hybrid DFT (HSE06) run on Y2CrMnO6 in P21/c, (010) surface, 11.3 Å film (remark: not the ground state) finished: average nearest-neighbour interatomic distance = 1.974 angstrom, vertical distance between the film's topmost and bottommost nuclei = 10.15 angstrom, separation of the closest pair of atoms = 1.852 angstrom
DFT (r2SCAN) run on BaCd2 in Imma, (110) surface, 8.8 Å film finished: workfunction = 2.80 eV